First-principles data

crystal  space group  case  experiment  functional  remark  result
BeZn3Se4  Pm  ε_biax = +2.4% in the (010) plane  -  HSE06  -  theoretical band-gap energy 2.58 eV
Ti2Ir  I4/mmm  -  -  MACE-MPA-0 (machine-learned potential)  -  compression modulus 219 GPa
Fr2Ag3Au3S4  P-1  -  -  r2SCAN  doubtful: the cell and its end members may not have kept one structure  alloy formation enthalpy from the P-3m1 parent compounds FrAg3S2 and FrAu3S2 -11.74 meV/atom
SiO2  Ibam  -3.6% biaxial strain in the (010) plane  unstrained SiO2 (amorphous): electronic permittivity 2.13, refractive index 1.458 (fibre core)  r2SCAN+D4  -  lowest q = 0 optical phonon frequency ν_opt (minus sign if imaginary) -86.00 cm^-1; average high-frequency dielectric constant 2.446; static refractive index n(0) averaged over directions 1.564
Cs2GaScO4  P2/m  -  -  PBEsol  -  transverse elastic wave velocity in the polycrystal 2.817 km/s; Debye characteristic temperature from elastic data 379.0 K
hexagonal close-packed nickel  -  strained +4.5% in shear between [1-100] and [11-20]  -  PBEsol+DMFT  -  largest long-lived d-shell local moment in the paramagnetic state 0.333 Bohr magnetons; max. instantaneous d moment 1.041 Bohr magnetons; mass enhancement factor 2.321
Ga2Te2Se  I4_1md  -  -  LC-ωPBE  doubtful: the cell is unstable against strain in DFT  elastic stiffness coefficient c44 17.40 GPa; Poisson's ratio (Voigt–Reuss–Hill average) 0.301; longitudinal sound speed in the polycrystalline material 3.045 km/s; transverse elastic wave velocity in the polycrystal 1.626 km/s; Debye characteristic temperature from elastic data 167.9 K
hexagonal vanadium diboride  -  -  resistivity 23 μΩ cm (298 K), resistivity 16 μΩ cm  r2SCAN  -  e-ph resistivity at 300 K (I ∥ ab) 9.192 μΩ-cm; ρ_c (phonon-limited, 300 K) 6.430 μΩ-cm; electron-phonon coupling parameter 0.314; electronic MFP λ_e (T = 300 K) 9.521 nm